Computed values

Y2RuF2 (space group I4/mmm), (100) surface, 7.0 Å film; vdW-DF-C09 (remark: doubtful); work function Φ: 3.15 eV
(100) Ga2Ru2Sc surface (space group P4/mbm), 7.0 Å film; HSE; work function Φ: 4.43 eV